DFT results

| Compound | Symmetry | Functional | Result |
|---|---|---|---|
| monoclinic Li2GaRhO4 | P2/m, monoclinic | HSE | calculated band gap 3.6 eV |
| cubic Fr2TlScCl6 | Fm-3m, cubic | GGA-PBEsol | bulk modulus 22 GPa |